Calculated properties

Rb2Li2ThSe4 (C2/m) by HSE06 hybrid DFT -> theoretical band gap 2.94 eV
CaAgAsO₄ (Cmcm) by HSE06 hybrid DFT -> theoretical band gap 3.12 eV
Cs₂Li₄BiSb (Pmm2) by HSE06 hybrid DFT -> theoretical band gap 1.16 eV
Na₂MnI₂Cl₂ (C2/m) by HSE06 hybrid DFT -> theoretical band gap 4.49 eV
V₄AsPN₂ (P6̄m2) by r2SCAN meta-GGA -> theoretical band gap 0.00 eV
WCoB (P2₁/m) by r2SCAN meta-GGA -> theoretical band gap 0.00 eV
Mg2ZnSe2S (Cmc21) by HSE06 hybrid DFT -> theoretical band gap 3.54 eV
CsZnGaAs₂ (C2/m) by HSE06 hybrid DFT -> theoretical band gap 0.96 eV